chalcopyrite zinc tin arsenide; GGA-PBEsol (remark: doubtful); elastic constant C44: 38.27 GPa; Poisson's ratio (Hill average): 0.293; longitudinal speed of sound in a polycrystal: 4.260 km/s; transverse speed of sound in a polycrystal: 2.305 km/s; elastic Debye temperature: 261.6 K [measured: transverse speed of sound = 2.49 km/s, Debye temperature = 271 K (chalcopyrite, calorimetric, 0 K value, low-temperature specific heat)]